DFT results

monoclinic Y2CeLi3S6 (C2/m); hybrid DFT (HSE06); computed direct gap E_g^dir 2.69 eV
KCO2N5 (P21/c); hybrid DFT (HSE06); computed direct gap E_g^dir 4.24 eV; computed band gap with SOC 4.21 eV
triclinic C12H7F4I2NO (P-1); r2SCAN+rVV10; computed direct gap E_g^dir 3.23 eV; computed band gap with SOC 3.12 eV
trigonal ScPdCsCl6 (P312); hybrid DFT (HSE06); computed direct gap E_g^dir 3.48 eV